Electrons in the conduction band of thenardite-type Cd2SiO4 was studied in HSE06 + SOC, where its thermoelectric power at 600 K and a carrier density of 1e+18 cm⁻³ equals -440 μV/K, its thermoelectric power at 600 K and a carrier density of 1e+19 cm⁻³ equals -247 μV/K and its thermoelectric power at 600 K and a carrier density of 1e+20 cm⁻³ equals -89 μV/K.

Within HSE06 + SOC, orthorhombic Sr2MgBiP (Cmc21, no. 36) is found to have an undoped electrical conductivity over relaxation time along the a axis at 600 K of 0.00054 ×10¹⁸ per Ω m s, an undoped electrical conductivity over relaxation time along the a axis at 900 K of 0.021 ×10¹⁸ per Ω m s, an intrinsic σ/τ along b at 600 K of 0.00015 ×10¹⁸ per Ω m s, an intrinsic σ/τ along b at 900 K of 0.0062 ×10¹⁸ per Ω m s, a ratio of c-axis electrical conductivity to relaxation time at 600 K without doping of 0.00015 ×10¹⁸ per Ω m s and a ratio of c-axis electrical conductivity to relaxation time at 900 K without doping of 0.0063 ×10¹⁸ per Ω m s.

Within r2SCAN meta-GGA, tetragonal Rb2AgF5 (P4/mmm, no. 123) is found to have a r.m.s. amplitude of thermal vibration of Rb along the c-axis at T = 298 K of 0.146 Å, an rms thermal displacement of Rb atoms normal to the c axis at 298 K of 0.183 Å, a r.m.s. amplitude of thermal vibration of Ag along the c-axis at T = 298 K of 0.088 Å, an rms thermal displacement of Ag atoms normal to the c axis at 298 K of 0.117 Å, a r.m.s. amplitude of thermal vibration of F along the c-axis at T = 298 K of 0.166 Å and an rms thermal displacement of F atoms normal to the c axis at 298 K of 0.166 Å.

Within r2SCAN meta-GGA, cubic Ca6GeO8 (Fm-3m, no. 225) is found to have a ΔE_hull of 71 meV per atom, a cohesive energy of the solid of 5.56 eV/atom and a density of 3.53 g/cm3.

monoclinic MgIn2Te2Se2 (C2, no. 5) was studied in r2SCAN + SOC, where its electrical conductivity per relaxation time σ/τ of the undoped material at 900 K equals 0.00059 ×10¹⁸ per Ω m s.

Within r2SCAN+rVV10, tetragonal Ba2Sr2BiSbO (I4mm, no. 107) is found to have a Ba RMS displacement per axis at 298 K of 0.114 Å, a Sr RMS displacement per axis at 298 K of 0.099 Å, a Bi RMS displacement per axis at 298 K of 0.100 Å, a Sb RMS displacement per axis at 298 K of 0.099 Å and an O RMS displacement per axis at 298 K of 0.128 Å.

Within r2SCAN+U, tetragonal MgMnInO4 (P4122, no. 91) (at 600 K) is found to have a 100 × F_cubic/F_harmonic at classical thermal displacements of 23, a percent 4-phonon contribution to τ⁻¹ of heat-carrying phonons of 6 and a percentage contribution of tunneling to thermal conductivity of 14.

Within r2SCAN meta-GGA, hexagonal Cu6GeWS8 (P63mc, no. 186) is found to have a vibrational Helmholtz free energy at 50 K of 39 meV per atom, a vibrational Helmholtz free energy at 100 K of 36 meV per atom, a vibrational Helmholtz free energy at 200 K of 19 meV per atom, a vibrational Helmholtz free energy at 298 K of -7 meV per atom, a vibrational Helmholtz free energy at 600 K of -129 meV per atom and a vibrational Helmholtz free energy at 1000 K of -349 meV per atom.

rhombohedral Bi6SeO12 (R-3, no. 148) (at 300 K) was studied in r2SCAN meta-GGA, where its frequency at 50% cumulative lattice thermal conductivity for 100 nm grains equals 41 cm-1 and its frequency at 90% cumulative lattice thermal conductivity for 100 nm grains equals 232 cm-1.

monoclinic Cr2ZrS4 (C2/m, no. 12) (at 300 K) was studied in r2SCAN meta-GGA, where its 100 × F_cubic/F_harmonic at classical thermal displacements equals 20, its percent 4-phonon contribution to τ⁻¹ of heat-carrying phonons equals 3 and its percentage contribution of tunneling to thermal conductivity equals 3.

Within r2SCAN meta-GGA, monoclinic Mg5CdO6 (C2/m, no. 12) is found to have a mean on-site interatomic force constant (IFC) for Mg of 166 N/m, a mean on-site interatomic force constant (IFC) for Cd of 212 N/m and a mean on-site interatomic force constant (IFC) for O of 177 N/m.

Within r2SCAN meta-GGA, NiAs-type MnSe is found to have a mean on-site interatomic force constant (IFC) for Mn of 60 N/m and a mean on-site interatomic force constant (IFC) for Se of 96 N/m.

Au3P11 (Cm) was studied in r2SCAN meta-GGA (remark: signs depend on the cell's orientation), where its electrooptic constant r33 equals 1.49 pm/V, its electrooptic constant r42 equals -1.25 pm/V, its electrooptic constant r11 equals 1.04 pm/V, its electrooptic constant r23 equals -0.65 pm/V, its electrooptic constant r13 equals 0.65 pm/V and its electrooptic constant r62 equals -0.15 pm/V.

Within r2SCAN+U, tetragonal Mg14ZnCoO16 (P4/mmm, no. 123) (remark: without LO-TO splitting) is found to have a highest-frequency Γ mode without LO–TO splitting of 630 cm-1.

hexagonal BN was studied in r2SCAN+rVV10 and r2SCAN, where its Raman shift Δν̃ of the most intense peak equals 1371 cm-1, its integrated intensity of the strongest Raman line as a percentage of the total equals 97, its Raman efficiency of the strongest peak equals 450 ×10⁻⁹ per cm per sr, its summed Raman efficiency ΣS_i (all peaks) equals 460 ×10⁻⁹ per cm per sr and its directionally averaged high-frequency permittivity equals 3.88. Experimentally, it has an electronic permittivity of 4.95 (hexagonal, in the basal plane).

Within HSE06 + SOC, electrons in the conduction band of tetragonal AgZnAsO4 (I-4, no. 82) is found to have a thermoelectric power at 600 K and a carrier density of 1e+18 cm⁻³ of -456 μV/K, a thermoelectric power at 600 K and a carrier density of 1e+19 cm⁻³ of -262 μV/K and a thermoelectric power at 600 K and a carrier density of 1e+20 cm⁻³ of -99 μV/K.

Within r2SCAN+U, monoclinic Ca2ZrMoO6 (P21/c, no. 14) is found to have a mean on-site interatomic force constant (IFC) for Ca of 115 N/m, a mean on-site interatomic force constant (IFC) for Zr of 362 N/m, a mean on-site interatomic force constant (IFC) for Mo of 435 N/m and a mean on-site interatomic force constant (IFC) for O of 182 N/m.

Yb2MgSi2 (P4/mbm) was studied in r2SCAN meta-GGA, where its V/N equals 21.7 Å³ per atom.

rhombohedral SrCa3(CO3)4 (R32, no. 155) was studied in r2SCAN meta-GGA, where its ordinary refractive index equals 1.659 and its n (E ∥ c) equals 1.494.

Within r2SCAN + SOC, electrons in the conduction band of rhombohedral ordered HgSe0.8S0.2 (R3m, no. 160) (remark: The undoped crystal's own electrons and holes change the coefficient by 10 μV/K or more up to 10¹⁸ per cm³ at 300 K, up to 10¹⁹ at 600 K and up to 10¹⁹ at 900 K, and the second set's often at heavier doping and lower temperature too. Those values hang on the overlap, and on giving electrons and holes the same relaxation time. r2SCAN can close a real gap. HSE06 gives these bands no gap) is found to have a thermoelectric power at 900 K and a carrier density of 1e+18 cm⁻³ of -61 μV/K, a thermoelectric power at 900 K and a carrier density of 1e+19 cm⁻³ of -73 μV/K and a thermoelectric power at 900 K and a carrier density of 1e+20 cm⁻³ of -68 μV/K.

monoclinic Ba2TaN3 (C2/c, no. 15) (at 600 K) was studied in r2SCAN meta-GGA, where its phonon thermal conductivity equals 1.1 W/m-K, its monoisotopic lattice thermal conductivity equals 1.1 W/m-K, its κL at 100 nm grain size equals 1.0 W/m-K, its lattice thermal diffusivity (D_lat) equals 0.58 mm²/s, its constant-volume heat capacity equals 1.93 MJ/(m³ K) and its heat-capacity-weighted anharmonic linewidth (% of frequency) equals 6.1.

tetragonal ZnCoON (P4/nmm, no. 129) was studied in r2SCAN meta-GGA, where its V/N equals 11.8 Å³ per atom.

orthorhombic ordered Ga0.5Al0.5Cl2 (Pnna, no. 52) was studied in r2SCAN+rVV10 and r2SCAN, where its Fröhlich α (electrons) equals 6.86, its dimensionless Fröhlich hole–phonon coupling constant equals 13.1 and its effective longitudinal optical phonon frequency equals 18 meV.

Within r2SCAN meta-GGA, tetragonal EuBi2O4Cl (P4/mmm, no. 123) (at 600 K) is found to have a median velocity of phonons carrying heat along the best-conducting direction of 2.0 km s⁻¹ and a median τ of heat-carrying phonons along the κ_max direction of 5.3 ps.